ZrNi2Si2 (I4/mmm), (100) surface, 7.5 Å film
functional: HSE06
calculated Eg: 0.00 eV

Au1 In3 Sr2(010) surface (Cm), 7.3 Å thick
functional: PBEsol+D3(BJ)
calculated Eg: 0.00 eV